DFT results

crystal, symmetry, method, remark, incompressibility [GPa]
NiPt₆Co₂, #69, MACE-MPA-0 (machine-learned potential), -, 246
Cu₈Ti, #139, EAM (force field), -, 85
CaSr₂BaO₄, #123, r2SCAN, -, 91
SrMgTiPt2, I-4m2, PBEsol, -, 95
Al₂Co₄SiGe₃, #8, PET-OMat-S (machine-learned potential), -, 148
SnGe₄Te₅, #8, PET-OMat-S (machine-learned potential), -, 30
Ni3Au2CuSn6, P-3m1, PBEsol, -, 112
Al₃PdSr₃Ge₂, #189, HSE06, -, 57
Co₃Cr, #221, r2SCAN, "doubtful: the cells may be in different spin or electronic states, so their differences needn't come from the stated change", 94
GaCoRuTa, #216, r2SCAN, -, 229
Ni3Cu5, Cmmm, PBEsol, -, 192
Rb2BaCd2SeS3, Cm, PET-MAD-S 1.6 (machine-learned potential), -, 18
SrBa₂O₃, #71, r2SCAN, -, 80
Cd3Zn2S2Te3, Imm2, PBEsol, -, 52
SnGe₇Si₄, #6, PET-OMAD-S (machine-learned potential), -, 68
VBaN₃, #63, PET-OMat-S (machine-learned potential), -, 85
Al₄GaAs₄Sb, #119, PET-MAD-S 1.6+D3(BJ) (machine-learned potential), -, 65
Al₃PtRhRu, #38, PET-OMAD-S (machine-learned potential), -, 197
ZnNbSc₂, #123, PBEsol, -, 92
TlAuTi, #216, PET-OMat-S+D3(BJ) (machine-learned potential), -, 106
GaAgMgCaSe₄, #82, PET-OMat-S (machine-learned potential), -, 42
V₂TiC₂, #166, PBEsol, -, 239
AlInBP₃, #44, SevenNet-l3i5+D3(BJ) (machine-learned potential), doubtful: it relaxed to a cell whose proportions differ from the given one's by over 8%, 90
Sr₇Ba₂, #164, PBEsol, -, 12